Computed values

When the (010) surface of MgZn2S3 (space group Imm2) (11.6 Å film) is calculated with PBEsol, the IP is 6.43 eV.
When the (100) surface plane of In4AlP4Sb (space group I-4m2) (8.4 Å thick) is calculated with HSEsol+SOC (remark: doubtful: this k-mesh is coarse for a metal), the IP is 5.00 eV.
We ran optB86b-vdW on zinc replacing magnesium (next to 1 Ca and 11 Mg) in CaMg8 (space group I4/mmm) (1 out of 24) (remark: doubtful: it includes the strain energy of another functional's geometry) and found that its substitution energy E_sub is -0.05 eV.
When the (100) surface plane of La2Ag2O5 (space group C2/m) (6.1 Å thick) is calculated with HSE06, the computed energy band gap is 0.00 eV.
When Sc4FeRuPd2 (space group P4/mmm) is calculated with WC, the D(E) averaged from about 0.4 eV below to about 0.4 eV above E_F is 0.451 states/eV per atom.
We ran LDA on a neutral vacancy on the selenium sublattice (site 2 of 2) in Y4SiSe3 (space group I4/mmm) (supercell of 32 atoms) and found that its D(E) averaged from about 0.4 eV below to about 0.4 eV above E_F is 0.378 states/eV per atom.
We ran PBEsol+SOC on the (10-10) surface of Fe3As (space group P63/mmc) (13.0 Å film) and found that its net magnetization is 1.62 Bohr magnetons per atom.
We ran LDA on Ga2Al4N3As3 (space group P3m1) and found that its D(E) averaged from about 0.4 eV below to about 0.4 eV above E_F is 0.091 states/eV per atom.
We ran HSE06 on nitrogen replacing oxygen (site 4 of 4) in YScTa2O8 (space group C2) (1 out of 16) (remark: doubtful: it includes the strain energy of another functional's geometry) and found that its substitution energy E_sub is 5.48 eV.
We ran PBEsol on Sr2TaNbO6 (space group Fm-3m) and found that its D(E) averaged from about 0.4 eV below to about 0.4 eV above E_F is 0.244 states/eV per atom and its Γ-point frequency of the computational cell's topmost phonon branch is 788.4 cm⁻¹.
We ran r2SCAN on La5In3 (space group I4/mcm) and found that its cell volume per atom is 33.1 A^3/atom.
When PtCu6 (space group R-3) is calculated with LDA, the D(E) averaged from about 0.4 eV below to about 0.4 eV above E_F is 0.321 states/eV per atom.
When the (100) surface plane of CsCNSe (space group Pnma) (12.1 Å thick) is calculated with HSEsol, the IP is 6.02 eV.
When Np2TaRh9 (space group P-3m1) is calculated with HSE06, the D(E) averaged from about 0.4 eV below to about 0.4 eV above E_F is 0.571 states/eV per atom, the DOS spin polarization near E_F is 6.84 % and the largest local magnetic moment (spin contribution) is 2.873 μB.
We ran PBEsol on neutral antisite zirconium on the magnesium sublattice in Li2MgZrSe4 (space group P2/m) (32-atom simulation cell, with respect to the elemental phases) and found that its ΔE_f is -0.59 eV.
We ran MACE-MPA-0 (machine-learned potential) on nitrogen replacing tellurium in Cu2AlTeSe2 (space group Cm) (1 out of 6) and found that its substitution energy E_sub is 1.04 eV.
When a neutral vacancy on the platinum sublattice in ScPt2Ag (space group I4/mmm) (supercell of 32 atoms) is calculated with PBEsol, the D(E) averaged from about 0.4 eV below to about 0.4 eV above E_F is 0.386 states/eV per atom.
We ran PET-OMat-S (machine-learned potential) on the (10-10) surface of La2Fe3 (space group P-3m1) (3.5 Å film) and found that its surface energy is 1.26 J m⁻².
We ran PBEsol on IrNiRu2Cu2 (space group C2/m) and found that its cell volume per atom is 12.5 A^3/atom.
We ran SevenNet-l3i5 (machine-learned potential) on AuAgIn (space group I4mm) and found that its formation energy from the elements is -0.13 eV atom⁻¹.
We ran SCAN+rVV10 on a neutral vacancy on the silicon sublattice (site 2 of 6) in SnSi6 (space group C2/m) (42-atom host supercell, Si-rich regime) (remark: doubtful: it includes the strain energy of another functional's geometry) and found that its ΔE_f is 3.83 eV.
We ran AM05 on the (10-10) surface of Ti3Cu4Si2 (space group P-62m) (15.7 Å film) and found that its vacuum work function is 3.34 eV.
When the (010) surface plane of Pd13Si2 (space group P-1) (12.0 Å thick) is calculated with PBEsol, the surface energy is 1.80 J m⁻².
We ran r2SCAN+D3(BJ)-ATM on a neutral vacancy on the lanthanum sublattice (site 3 of 4) in La2BiO5 (space group C2) (32-atom simulation cell, with respect to the elemental phases) (remark: doubtful: it includes the strain energy of another functional's geometry) and found that its ΔE_f is 12.26 eV.